Simulation summary

According to MACE-MPA-0 (machine-learned potential), Co$_{3}$Pt$_{2}$Cu$_{7}$ (space group P2/m) has a transverse sound velocity v$_{t}$ of the polycrystalline aggregate of 2.341 km s⁻¹ and an elastic-constant Debye temperature T$_{D}$ of 337.2 K.

According to PET-MAD-S 1.6 (machine-learned potential), WTa$_{2}$Nb$_{4}$ (space group C2/m) has a transverse sound velocity v$_{t}$ of the polycrystalline aggregate of 1.581 km s⁻¹ and an elastic-constant Debye temperature T$_{D}$ of 203.7 K.

At the PBEsol level, Ga$_{6}$PNAs$_{3}$Sb (space group Pm) shows a transverse sound velocity v$_{t}$ of the polycrystalline aggregate of 2.819 km s⁻¹ and an elastic-constant Debye temperature T$_{D}$ of 339.1 K.

At the PET-MAD-S 1.6 (machine-learned potential) level, Zr$_{2}$NbTi$_{3}$Ge$_{2}$Si (space group Amm2) shows a transverse sound velocity v$_{t}$ of the polycrystalline aggregate of 3.402 km s⁻¹ and an elastic-constant Debye temperature T$_{D}$ of 434.1 K.

At the PBEsol level, Yb$_{2}$AgAuIn$_{4}$ (space group Amm2) shows a transverse sound velocity v$_{t}$ of the polycrystalline aggregate of 1.814 km s⁻¹ and an elastic-constant Debye temperature T$_{D}$ of 212.6 K.

At the r2SCAN level, Ta$_{3}$Mn$_{3}$Co$_{3}$Al$_{2}$Ga (space group Imm2) shows a transverse sound velocity v$_{t}$ of the polycrystalline aggregate of 3.604 km s⁻¹ and an elastic-constant Debye temperature T$_{D}$ of 508.8 K.

At the MACE-MPA-0 (machine-learned potential) level, Pd$_{6}$Ga$_{6}$Al$_{2}$Cd (space group R-3) shows a transverse sound velocity v$_{t}$ of the polycrystalline aggregate of 2.068 km s⁻¹ and an elastic-constant Debye temperature T$_{D}$ of 268.8 K.

At the r2SCAN level, RhCo8 (space group I4/mmm) shows a transverse sound velocity v$_{t}$ of the polycrystalline aggregate of 3.316 km s⁻¹ and an elastic-constant Debye temperature T$_{D}$ of 491.0 K.

At the PET-OMAD-S (machine-learned potential) level, Rb$_{2}$K$_{2}$Mg$_{4}$Bi$_{3}$Sb (space group I4mm) shows a transverse sound velocity v$_{t}$ of the polycrystalline aggregate of 1.633 km s⁻¹ and an elastic-constant Debye temperature T$_{D}$ of 167.3 K.

At the PBEsol level, La2ZrScBiSb (space group Imm2) shows a transverse sound velocity v$_{t}$ of the polycrystalline aggregate of 1.897 km s⁻¹ and an elastic-constant Debye temperature T$_{D}$ of 208.5 K.

At the SevenNet-l3i5 (machine-learned potential) level, V$_{3}$CrPt$_{12}$ (space group Im-3m) shows a transverse sound velocity v$_{t}$ of the polycrystalline aggregate of 2.133 km s⁻¹ and an elastic-constant Debye temperature T$_{D}$ of 288.5 K.

According to PET-OMat-S (machine-learned potential), BaIrAl2In2 (space group Pmc21) has a transverse sound velocity v$_{t}$ of the polycrystalline aggregate of 2.022 km s⁻¹ and an elastic-constant Debye temperature T$_{D}$ of 232.4 K.

At the MACE-MPA-0 (machine-learned potential) level, MnCoFe$_{2}$Pt$_{4}$Pd$_{2}$Ni$_{2}$ (space group Pm) shows a transverse sound velocity v$_{t}$ of the polycrystalline aggregate of 2.350 km s⁻¹ and an elastic-constant Debye temperature T$_{D}$ of 325.8 K.

According to SevenNet-0 (machine-learned potential), Li$_{4}$Mg$_{2}$Sn$_{2}$SeS$_{7}$ (space group P1) has a transverse sound velocity v$_{t}$ of the polycrystalline aggregate of 2.283 km s⁻¹ and an elastic-constant Debye temperature T$_{D}$ of 265.9 K.

According to PBEsol, Zr3CN (space group Imm2) has a transverse sound velocity v$_{t}$ of the polycrystalline aggregate of 4.209 km s⁻¹ and an elastic-constant Debye temperature T$_{D}$ of 564.8 K.

At the PET-OMat-S (machine-learned potential) level, RbK₃Na₂Li₂Te₄ (space group Fmm2) shows a transverse sound velocity v$_{t}$ of the polycrystalline aggregate of 1.734 km s⁻¹ and an elastic-constant Debye temperature T$_{D}$ of 177.3 K.

At the PET-MAD-S 1.6 (machine-learned potential) level, Ba3SrPo4 (space group Pm-3m) shows a transverse sound velocity v$_{t}$ of the polycrystalline aggregate of 1.633 km s⁻¹ and an elastic-constant Debye temperature T$_{D}$ of 152.9 K.

At the PET-OMAD-S (machine-learned potential) level, W$_{3}$Ta$_{2}$MoAl$_{2}$ (space group Pm) shows a transverse sound velocity v$_{t}$ of the polycrystalline aggregate of 2.753 km s⁻¹ and an elastic-constant Debye temperature T$_{D}$ of 364.9 K.

According to MACE-MPA-0 (machine-learned potential), Sc3RuCoAl2Ga2 (space group Pm) has a transverse sound velocity v$_{t}$ of the polycrystalline aggregate of 3.230 km s⁻¹ and an elastic-constant Debye temperature T$_{D}$ of 419.8 K.

At the r2SCAN level, Sr$_{3}$Au$_{2}$Pb$_{4}$ (space group C2/m) shows a transverse sound velocity v$_{t}$ of the polycrystalline aggregate of 1.453 km s⁻¹ and an elastic-constant Debye temperature T$_{D}$ of 154.5 K.

According to MACE-MPA-0 (machine-learned potential), Hf2Al5Ga (space group C222) has a transverse sound velocity v$_{t}$ of the polycrystalline aggregate of 3.566 km s⁻¹ and an elastic-constant Debye temperature T$_{D}$ of 457.1 K.

According to MACE-MPA-0 (machine-learned potential), CdHgMgO3 (space group Cc) has a transverse sound velocity v$_{t}$ of the polycrystalline aggregate of 1.903 km s⁻¹ and an elastic-constant Debye temperature T$_{D}$ of 255.6 K.

At the PET-OMat-S (machine-learned potential) level, Sc$_{4}$Ni$_{6}$SiGe (space group P-3m1) shows a transverse sound velocity v$_{t}$ of the polycrystalline aggregate of 3.376 km s⁻¹ and an elastic-constant Debye temperature T$_{D}$ of 463.8 K.

At the SevenNet-0 (machine-learned potential) level, V$_{2}$Pd$_{5}$Au (space group I4/mmm) (remark: not the ground state) shows a transverse sound velocity v$_{t}$ of the polycrystalline aggregate of 2.226 km s⁻¹ and an elastic-constant Debye temperature T$_{D}$ of 300.1 K.

According to MACE-MPA-0 (machine-learned potential), CoPtSn$_{8}$ (space group C222) has a transverse sound velocity v$_{t}$ of the polycrystalline aggregate of 1.676 km s⁻¹ and an elastic-constant Debye temperature T$_{D}$ of 195.4 K.

According to PBEsol, Ru$_{2}$IrCo (space group P-6m2) has a transverse sound velocity v$_{t}$ of the polycrystalline aggregate of 3.377 km s⁻¹ and an elastic-constant Debye temperature T$_{D}$ of 478.4 K.

At the r2SCAN level, CoPt$_{2}$Ni$_{3}$ (space group P3m1) shows a transverse sound velocity v$_{t}$ of the polycrystalline aggregate of 2.630 km s⁻¹ and an elastic-constant Debye temperature T$_{D}$ of 376.3 K.

According to PET-OMat-S (machine-learned potential), Zr$_{3}$TiNb$_{2}$Sb$_{2}$ (space group I4mm) has a transverse sound velocity v$_{t}$ of the polycrystalline aggregate of 2.464 km s⁻¹ and an elastic-constant Debye temperature T$_{D}$ of 300.1 K.

At the PBEsol level, Pb$_{7}$S$_{2}$Se$_{2}$Te$_{3}$ (space group P-1) (remark: doubtful: it relaxed to a cell whose proportions differ from the given one's by over 8%) shows a transverse sound velocity v$_{t}$ of the polycrystalline aggregate of 1.865 km s⁻¹ and an elastic-constant Debye temperature T$_{D}$ of 199.3 K.

According to PBEsol, BaAlGaSe$_{4}$ (space group Ama2) has a transverse sound velocity v$_{t}$ of the polycrystalline aggregate of 1.904 km s⁻¹ and an elastic-constant Debye temperature T$_{D}$ of 207.2 K.

According to r2SCAN, Sc$_{3}$HfCu$_{2}$ (space group P4mm) has a transverse sound velocity v$_{t}$ of the polycrystalline aggregate of 2.597 km s⁻¹ and an elastic-constant Debye temperature T$_{D}$ of 321.2 K.

At the MEAM (force field) level, Ni2MnFe (space group C2) shows a transverse sound velocity v$_{t}$ of the polycrystalline aggregate of 2.763 km s⁻¹ and an elastic-constant Debye temperature T$_{D}$ of 407.8 K.